DFT results

formula & symmetry & theory & proportion of the positive part of the thermal expansion coefficient α at 300 K cancelled by phonons with Grüneisen parameter γ < 0, from the r2SCAN functional [%] & r2SCAN full-QHA average linear CTE at 300 K [ppm/K] & product of the modulus of elasticity E and the squared mean coefficient of linear thermal expansion at 300 K from r²SCAN [J/(m³ K²)] \\
\hline
Mg24Dy5 & I-43m, No. 217 & r²SCAN & 0.00 & 19.0 & 18.5 \\